Simulation summary

Compound & Symmetry & Theory & Result \\
\hline
Ba2Sc2P2C & I4/mmm & DFT-r2SCAN & energy of formation -1.16 eV per atom \\
GaAlPSb & Pmc2$_1$ & HISS+SOC & computed band gap 1.16 eV \\